formula, symmetry, case, functional, remark, result
monoclinic AsAuSe2Y4, P2/m, "+1.6% uniaxial strain along [010], other dimensions held", SevenNet-l3i5 (machine-learned potential), -, E(ε) − E(0) 1.976 meV per atom; axial stress under uniaxial loading (tensile positive) 1.535 GPa
Y2Ni3SnGe4, P-4m2, -, MACE-MPA-0 (machine-learned potential), without LO-TO splitting, highest optical phonon frequency at Γ 286 cm-1
orthorhombic NiO4V, Imma, -1.2% biaxial strain in the (001) plane, CHGNet 0.3.0 (machine-learned potential), -, E(ε) − E(0) 2.458 meV per atom; half-trace of the in-plane stress tensor (compression negative) -3.166 GPa
tetragonal RuTa8, I4/mmm, -1.5% biaxial strain in the (100) plane, GGA-PBEsol, -, electronic density of states near the Fermi level (within about 0.2 eV) 0.978 states/eV per atom; E(ε) − E(0) 7.703 meV per atom; half-trace of the in-plane stress tensor (compression negative) -4.690 GPa